First-principles data

Calculations on WC in No. 109 with r²SCAN yield an energy given off on taking up solid Ni of 0.00 eV per Ni atom and a mass that the first step takes up as Ni of 0.0 %.